Simulation summary

| Formula | Symmetry | Method | Frequency of the strongest IR mode [1/cm] | Integrated molar absorption coefficient of the strongest IR band [km/mol] | sum of infrared (IR) band intensities [km/mol] | ω_LO,max [1/cm] |
|---|---|---|---|---|---|---|
| RuTa2O7F | Cmmm, no. 65 | r2SCAN and HSE06 | 178 | 10418 | 34020 | 864 |